Computed values

We ran hybrid DFT (HSE06) on Ge substituting for Bi (8-fold site) in CuHf2Bi3 [P-4m2] (1 in 12) and found that its mean density of states in a window of roughly ±0.4 eV centred on EF is 0.425 states/eV per atom.
When Bi(Sr) in Sr2CuO3 (distrontium copper trioxide) [Immm] (on 1 of 10 sublattice sites) is calculated with r2SCAN+SOC, the mean density of states in a window of roughly ±0.4 eV centred on EF is 0.179 states/eV per atom.
When RuPt14Pd [P4/mmm] is calculated with hybrid DFT (HSE06), the mean density of states in a window of roughly ±0.4 eV centred on EF is 1.105 states/eV per atom.
We ran DFT (PBEsol) on Se substituting for I in La5Sn3I [P63/mcm] (1 in 4) and found that its mean density of states in a window of roughly ±0.4 eV centred on EF is 0.859 states/eV per atom.
We ran rVV10 on TiPt2Se3Te3 [P3m1] and found that its mean density of states in a window of roughly ±0.4 eV centred on EF is 0.510 states/eV per atom, its spin polarisation near the Fermi level is 27.71 % and its maximum local spin moment is 0.383 Bohr magnetons.
We ran HSEsol on Na(Sr) in Sr2N2I [P-1] (on 1 of 12 sublattice sites) and found that its mean density of states in a window of roughly ±0.4 eV centred on EF is 0.267 states/eV per atom.
When P substituting for C in YRu2Zn2C [P4/mmm] (1 in 4) is calculated with r2SCAN+SOC, the mean density of states in a window of roughly ±0.4 eV centred on EF is 0.368 states/eV per atom.
We ran SOGGA on CaPd2Sn [P63/mmc] and found that its mean density of states in a window of roughly ±0.4 eV centred on EF is 0.510 states/eV per atom.
When ordered Sn0.5Ge0.5 [R3m] is calculated with PBEsol+D3(BJ), the mean density of states in a window of roughly ±0.4 eV centred on EF is 0.105 states/eV per atom.
We ran r2SCAN+rVV10 on Cu2NiAg3Al2 [Pm] and found that its mean density of states in a window of roughly ±0.4 eV centred on EF is 0.349 states/eV per atom.
When WMo5Ir4Pt2 [Pmm2] is calculated with DFT (PBEsol), the mean density of states in a window of roughly ±0.4 eV centred on EF is 0.641 states/eV per atom.
We ran DFT (PBEsol) on As(Al) in gamma titanium monoaluminide (on 1 of 16 sublattice sites) and found that its mean density of states in a window of roughly ±0.4 eV centred on EF is 0.839 states/eV per atom.
We ran DFT (PBEsol) on LaCoAs2 [I4/mmm] (remark: doubtful: it relaxed to a cell whose proportions differ from the given one's by over 8%) and found that its mean density of states in a window of roughly ±0.4 eV centred on EF is 0.703 states/eV per atom, its spin polarisation near the Fermi level is 12.09 % and its maximum local spin moment is 0.495 Bohr magnetons.
We ran hybrid DFT (HSE06) on Sb substituting for Ta in Ta3Sn [Pm-3n] (1 in 24) and found that its mean density of states in a window of roughly ±0.4 eV centred on EF is 0.552 states/eV per atom.
We ran r2SCAN+rVV10 on Sc substituting for V in WVS4 [P-3m1] (1 in 6) and found that its mean density of states in a window of roughly ±0.4 eV centred on EF is 0.174 states/eV per atom, its spin polarisation near the Fermi level is 14.35 %, its total spin moment per cell is 4.143 Bohr magnetons and its maximum local spin moment is 0.987 Bohr magnetons.
When Ti2WRu [P4/mmm] is calculated with hybrid DFT (HSE06), the mean density of states in a window of roughly ±0.4 eV centred on EF is 0.666 states/eV per atom.
We ran DFT (PBEsol) on Pb(Ti) in Ti2GaN MAX phase (on 1 of 16 sublattice sites) and found that its mean density of states in a window of roughly ±0.4 eV centred on EF is 0.445 states/eV per atom.
We ran hybrid DFT (HSE06) on Li(Al) (next to 7 Al and 5 Mn) in γ2-Mn5Al8 (on 1 of 16 sublattice sites) and found that its mean density of states in a window of roughly ±0.4 eV centred on EF is 0.382 states/eV per atom, its spin polarisation near the Fermi level is -27.95 %, its total spin moment per cell is 33.26 Bohr magnetons and its maximum local spin moment is 3.705 Bohr magnetons.
We ran DFT (PBEsol) on neutral V(Sn) (site 2 of 2) in a sheet of HfNbSn2S8 (cell size N_atoms = 36) and found that its mean density of states in a window of roughly ±0.4 eV centred on EF is 0.265 states/eV per atom.
We ran hybrid DFT (HSE06) on TiTa2Nb6 [C2/m] and found that its mean density of states in a window of roughly ±0.4 eV centred on EF is 1.123 states/eV per atom.
When neutral Co(Al) (next to 8 Ru) in Ru7CoAl8 [Cmmm] (cell size N_atoms = 32) is calculated with HISS, the mean density of states in a window of roughly ±0.4 eV centred on EF is 0.321 states/eV per atom, the spin polarisation near the Fermi level is -14.07 %, the total spin moment per cell is 7.243 Bohr magnetons and the maximum local spin moment is 2.450 Bohr magnetons.
We ran DFT (r2SCAN) on Sc6Sn2O [Fm-3m] and found that its mean density of states in a window of roughly ±0.4 eV centred on EF is 1.127 states/eV per atom.
When Hg(Mg) in Mg2WPd9 [P4/mmm] (on 1 of 8 sublattice sites) is calculated with r2SCAN+D3(BJ), the mean density of states in a window of roughly ±0.4 eV centred on EF is 0.604 states/eV per atom.
When Sc3Ru2IrAl3 [P-62m] is calculated with rSCAN, the mean density of states in a window of roughly ±0.4 eV centred on EF is 0.634 states/eV per atom.